First-principles data

Task: estimate the PBEsol result for the (010) TiHfS4 surface in Pc (17.9 Å film).
Answer: E_vac − E_CBM 5.48 eV